rSCAN gives a neutral native Hf interstitial (Hfᵢ) in barium hafnium sulfide (space group Cmcm, no. 63) (30-atom cell, from the pure elements) (remark: doubtful: it includes the strain energy of another functional's geometry) a ΔEf of -0.02 eV.